NbRh (space group P2/m, monoclinic) by SCAN → formation energy -0.48 eV atom⁻¹
Ir3Mn2Mo (space group C2/m, monoclinic) by MACE-MPA-0 (machine-learned potential) (remark: not the ground state) → formation energy -0.09 eV atom⁻¹
CaCoGeRuSi (space group P4mm, tetragonal) by vdW-DF2 → formation energy -0.47 eV atom⁻¹
HfMoTe6Zr (space group P3m1, trigonal) by r2SCAN+rVV10 → formation energy -0.67 eV atom⁻¹
Hf5Ir4Rh (space group P4/mmm, tetragonal) by DFT-PBEsol → formation energy -0.87 eV atom⁻¹
Sb2O2Te (space group I4/mmm) by DFT-HSE06 → formation energy -0.67 eV atom⁻¹
C2HfV2 (space group Immm, orthorhombic) by DFT-PBEsol → formation energy -0.72 eV atom⁻¹
AlC2GeW4 (space group P-6m2, hexagonal) by PET-OMat-S (machine-learned potential) → formation energy 0.07 eV atom⁻¹
CdHg4SeTe4 (space group Imm2, orthorhombic) by DFT-r2SCAN → formation energy -0.29 eV atom⁻¹
AlC2CdZr4 (space group P-6m2, hexagonal) by PET-MAD-S 1.6 (machine-learned potential) → formation energy -0.71 eV atom⁻¹
Ag2Cd2La (space group I4/mmm, tetragonal) by PET-MAD-S 1.6 (machine-learned potential) → formation energy -0.21 eV atom⁻¹
P4ScZr (space group P6/mmm, hexagonal) by DFT-HSE06 → formation energy -0.42 eV atom⁻¹
HgMg3S8Zn4 (space group P3m1, trigonal) by SevenNet-l3i5 (machine-learned potential) → formation energy -0.93 eV atom⁻¹
Ga3Ge2 (space group R-3m, rhombohedral) by MACE-MPA-0 (machine-learned potential) (remark: doubtful: it relaxed to a cell whose proportions differ from the given one's by over 8%) → formation energy 0.11 eV atom⁻¹
CsZnH3 (space group Pm-3m) by SevenNet-0 (machine-learned potential) → formation energy 0.01 eV atom⁻¹
Al4BaCaSe4Te4 (space group C222, orthorhombic) by DFT-PBEsol → formation energy -0.99 eV atom⁻¹